DFT results

We ran DFT-PBEsol on Hf4IrRh3As4 (P-43m) and found that its shear modulus (Hill average) is 61.76 GPa, its Young's modulus (Hill average) is 165.4 GPa, its elastic constant C11 is 234.7 GPa, its elastic constant C12 is 139.8 GPa and its elastic constant C44 is 73.70 GPa.
We ran DFT (r2SCAN) on Li2ReS3 (R-3c) and found that its calculated band gap is 0.0 eV.